formula & symmetry & system & method & remark & result & measured \\
\hline
Ag1 Ba1 Mg1(001) surface & Pnma & 17.9 Å film & r2SCAN+SOC & doubtful: it includes the strain energy of another functional's geometry & surface energy 0.56 J/m² & - \\
B2 C8 Hg1 N8 & P-3m1 & nanosheet, 1 layer & HSE06+D3 & - & mean distance to the nearest neighbour 1.259 Å; height between the outermost atoms 10.12 Å; lattice constant a 7.834 Å & - \\
Ag3 In1 Pd3 Sb1 & Imm2 & - & DFT-r2SCAN & doubtful: the cell and its end members may not have kept one structure & energy of mixing from Ag6InSb and Pd6InSb in the I4/mmm structure -66.12 meV/atom & - \\
Ba2 Bi2 Zn1 & Cmc21 & - & PET-OMat-S (machine-learned potential) & - & formation energy -0.69 eV per atom & - \\
SiO2 & P6322 & Fe substituting for Si, 1 in 12 & HSEsol & doubtful & calculated widest gap near the Fermi level 2.801 eV & undoped SiO2 (amorphous, fused silica): band gap 9.0 eV (298 K) \\
As2 Hf6 Pd1 & P31m & neutral As vacancy (V_{As}), 27-atom cell & DFT-r2SCAN & - & density of states within about 0.4 eV of the Fermi level 0.716 states/eV per atom & - \\
Ag1 Au2 Nb1 & P4/mmm & - & rMS-RPBEl & - & calculated band gap 0.00 eV & - \\
Cl1 F6 K1 & R-3 & Se on the Cl site (Se_{Cl}), 1 in 4 & DFT-HSE06 & - & calculated gap between filled and empty levels 1.955 eV; net spin moment of the cell 1 μB; largest spin moment on one atom 0.164 μB & - \\
Y2NiIn & - & (110) film, about 7 Å thick (on the ordered crystal's own axes), with Mg for the outermost In & DFT-PBEsol & - & mean distance to the nearest neighbour 2.901 Å; height between the outermost atoms 4.808 Å; distance from a replaced site to the nearest atom of the rest of the film 3.270 Å & - \\
In3 Ni1 Rh2 & P-3m1 & - & PET-OMat-S (machine-learned potential) & - & lowest optical phonon at the zone centre (negative if imaginary) 28.57 cm⁻¹ & - \\
Ir1 Pd2 Sn4(11-20) surface & R-3m & 10.5 Å film & DFT-r2SCAN & - & mean distance to the nearest neighbour 2.646 Å; distance between the film's outermost nuclei 8.907 Å; shortest distance between two atoms 2.608 Å & - \\
Al6 Co1 & P-1 & - & DFT-r2SCAN & - & calculated band gap 0.00 eV & - \\
B2 Cr1 Mo1 & Amm2 & - & DFT-r2SCAN & - & volume 9.3 Å³ per atom & - \\
Fe2 O1 Se2 Sr1 & Pmmn & Na on the Sr site (Na_{Sr}), 1 in 4 & PBEsol+DMFT & not the ground state & largest lasting moment of a d shell in the paramagnet 3.870 μB; largest instantaneous moment of a d shell 3.913 μB & - \\
Au5 Cu3 Sn8 & P3m1 & neutral N interstitial defect (N_{i}), 48-atom cell & r2SCAN+SOC & - & density of states within about 0.4 eV of the Fermi level 0.339 states/eV per atom & - \\
Fe7 Ga1 & I4/mmm & neutral Ga vacancy (V_{Ga}), 32-atom cell & MS0 & - & density of states within about 0.4 eV of the Fermi level 0.809 states/eV per atom; spin polarisation near the Fermi level -25.53 %; net spin moment of the cell 69.81 μB; largest spin moment on one atom 2.706 μB & - \\
BaGe3 & I4/mmm & La substituting for Ba (12-fold site), 1 in 8 & DFT-PBEsol & - & substitution energy -0.53 eV & - \\
Ni2 Sc1 Si1 & P63/mmc & neutral Sc vacancy (V_{Sc}), 32-atom cell & DFT-r2SCAN & - & mean outward shift of the defect site's first shell of neighbours -0.085 Å; largest shift of a host atom 0.426 Å & - \\
Mn5 Nb4 V1 & P4/mmm & - & AM05 & - & density of states within about 0.2 eV of the Fermi level 0.381 states/eV per atom & - \\
Fe1 In4 Mg12 Pd11 & C2/m & - & DFT-PBEsol & - & density of states within about 0.4 eV of the Fermi level 0.419 states/eV per atom; spin polarisation near the Fermi level -16.95 %; largest spin moment on one atom 1.857 μB & - \\
K2YO6I & Fm-3m & (110) surface, 8.7 Å film & DFT-r2SCAN & - & surface energy 1.33 J/m² & - \\
Cd1 Mg1 O5 Zn3 & P1 & - & DFT (LDA) & doubtful: it includes the strain energy of another functional's geometry & formation energy -1.89 eV per atom & - \\
Ga1 In4 Mg2 & P1 & Zn on the In site (Zn_{In}) (site 8 of 8), 1 in 16 & DFT-PBEsol & - & density of states within about 0.4 eV of the Fermi level 0.410 states/eV per atom & - \\
Au1 Na2 O2 Rb1 & Pnnm & Pb on the Na site (Pb_{Na}), 1 in 16 & AM05 & - & net spin moment of the cell 0.999 μB; largest spin moment on one atom 0.192 μB & - \\
Ga4AlAsSb4 & Cm & neutral Ga vacancy (site 4 of 4), 30-atom cell & DFT-r2SCAN & - & mean outward shift of the defect site's first shell of neighbours -0.299 Å; largest shift of a host atom 0.328 Å & - \\
Ba1 Dy2 Ni1 O5 & Immm & - & DFT-PBEsol & - & density of states within about 0.2 eV of the Fermi level 1.510 states/eV per atom; spin polarisation near the Fermi level -93.98 %; largest spin moment on one atom 4.795 μB & - \\
Mo4 Nb1 W1(010) surface & Cmm2 & 6.7 Å film & MACE-MPA-0 (machine-learned potential) & - & surface energy 2.79 J/m² & - \\
Li1 O6 Ru1 Sr2 & Fm-3m & neutral Sr vacancy (V_{Sr}), 40-atom cell & PBEsol+DMFT & - & largest lasting moment of a d shell in the paramagnet 0.246 μB; largest instantaneous moment of a d shell 1.710 μB & - \\
Mo3 Sb2 V3 & R32 & - & PET-OMAD-S (machine-learned potential) & - & bulk modulus 204 GPa & - \\
I1 Pd1 Te1 & P42/mmc & Co on the Pd site (Co_{Pd}), 1 in 8 & r2SCAN+rVV10 & - & density of states within about 0.4 eV of the Fermi level 0.273 states/eV per atom & - \\
Mn4CrO8 & C2/m & neutral Mn interstitial, 26-atom cell, from the pure elements & OFR2 & not the ground state; doubtful: it includes the strain energy of another functional's geometry & formation energy -1.51 eV & - \\
rocksalt niobium(IV) carbide & Fm-3m & Bi on the Nb site (Bi_{Nb}), 1 in 16 & SevenNet-l3i5 (machine-learned potential) & - & substitution energy 7.23 eV & - \\